Formula & System & Functional & Remark & Quadrupole coupling C_Q of ⁷¹Ga [MHz] \\
\hline
a-InGaZnO$_{4}$ obtained at a quenching rate of 270 K ps⁻¹ & Ga atom (bonded to 4 O at 1.84 to 1.88 Å), melt-quench model no. 4, without defects & LAK on r2SCAN geometries & such values missed their lab check; a learned potential made the glass; the sign means little, as η is near 1 & 8.0 \\